Computed values

r2SCAN+rVV10 gives MgPtIn (space group Pnma, #62) an incompressibility of 85 GPa.
a hydrogen-like model (on r2SCAN's band mass) predicts that a W_{Y} center in YTa3N6 (space group P21/m, #11) (remark: a hydrogen-like estimate) has a HSE06 donor ionization energy of 0.00 eV and a HSE06 depth of the defect's deepest level from the nearer band edge of 0.01 eV.
r²SCAN predicts that Sc3GaO6 (space group R-3, #148) (no spin) has a formation enthalpy of -3.40 eV atom⁻¹.
r²SCAN gives LaNi2ZnAl4 (space group Immm, #71) a mean atomic volume of 16.9 Å³ per atom.
r2SCAN+U gives CaMg14FeSi8O32 (space group P-1, #2) an elastic shear modulus of 79 GPa and a Young's modulus of elasticity of 197 GPa.
r2SCAN+U predicts that Mn2VO5 (space group Pnma, #62) has an incompressibility of 114 GPa.
r2SCAN+rVV10 predicts that merenskyite (PdTe2) (no spin) has a formation enthalpy of -0.35 eV atom⁻¹. In experiments on PdTe2 (P-3m1), the formation enthalpy is -75.75 kJ/mol, or -0.2617 eV/atom (298.15 K, solution calorimetry).
r²SCAN predicts that CaLa5Sn3 (space group Pnma, #62) has a calculated electronic band gap of 0.00 eV.
r2SCAN+rVV10 gives Tl2Hg5Te8 (space group I-4m2, #119) a mean atomic volume of 35.2 Å³ per atom.
r2SCAN+rVV10 predicts that ordered CuIn0.5Al0.5TeSe (space group C2, #5) has a theoretical density of 5.55 g/cm^3, a formation energy ΔEcp relative to the most competing phases of 59 meV per atom and a cohesive energy of 3.61 eV atom⁻¹.
r2SCANh predicts that ordered HgTe0.25Se0.75 (space group I-42m, #121) has a theoretical density of 7.90 g/cm^3 and a formation energy ΔEcp relative to the most competing phases of 6 meV per atom.
r2SCAN+rVV10 predicts that TiNb2C2 (space group C2/c, #15) has an elastic shear modulus of 100 GPa and a Young's modulus of elasticity of 260 GPa.